Computed values

HSE gives SrAl2SnO6 in P4/mmm, no. 123 (remark: doubtful: it includes the strain energy of another functional's geometry) a formation enthalpy of -2.32 eV/atom.
r2SCAN+rVV10 gives MoCr4Al in F-43m a formation enthalpy of 0.12 eV/atom.
r²SCAN predicts that Mg3HgZn4Te8 in P3m1, no. 156 has a formation enthalpy of -0.68 eV/atom.
optB88-vdW predicts that LaAgO3 in Ama2 has a formation enthalpy of -2.06 eV/atom.
MACE-MPA-0 (machine-learned potential) predicts that ordered Cs0.5K1.5S in I-42d, no. 122 has a formation enthalpy of -1.03 eV/atom.
r²SCAN gives EuCu2Al in R-3m a formation enthalpy of -0.30 eV/atom.
HSE predicts that CsBe4Sb3 in P4/mmm, no. 123 (remark: doubtful: it includes the strain energy of another functional's geometry) has a formation enthalpy of 0.01 eV/atom.
DFT-LDA predicts that BaSrZnP2 in Cmc21, no. 36 has a formation enthalpy of -1.02 eV/atom.
SCAN+rVV10 gives Fe2P-type Pt2Ge in P-62m a formation enthalpy of -0.42 eV/atom.
WC gives MnGaO3 in P63/mmc, no. 194 (remark: doubtful: it includes the strain energy of another functional's geometry) a formation enthalpy of -1.62 eV/atom.
WC predicts that Ba6HfSn3O14 in Amm2, no. 38 (remark: doubtful: it includes the strain energy of another functional's geometry) has a formation enthalpy of -2.72 eV/atom.
r²SCAN predicts that HfTiLiCuSn4 in Pmm2, no. 25 has a formation enthalpy of -0.21 eV/atom.